Computed values

compound	system	functional	remark	²⁷Al isotropic hyperfine coupling constant [MHz]	b(²⁷Al) = (A∥ − A_iso)/2 [MHz]
α-alumina	pair made of a hydrogen interstitial and fluorine incorporated on the oxygen sublattice, charge -1, spin 1/2, about C1 symmetry, nucleus: Al with 6 O at 1.79 to 2.00 Å, 3.22 Å from the atom with the most spin	HSE06	this charge is never the stable one; the isotropic part lacks core polarization	48.1	2.09
w-aluminum nitride	germanium incorporated on the nitrogen sublattice, charge +2, spin 3/2, about C3v symmetry, nucleus: Al with 4 N at 1.86 to 1.90 Å, 4.9 Å from the atom with the most spin, mean of 6 alike	DD-PBE0 on HSE06 geometries	the isotropic part lacks core polarization	2.61	0.59